Formula	Symmetry	Case	Functional	Mean distance to the nearest neighbour [Å]	Distance between the film's outermost nuclei [Å]	Shortest distance between two atoms [Å]
Ti4MoIr5(101)	No. 123	film 8.5 angstroms in thickness	r²SCAN	2.573	8.167	2.490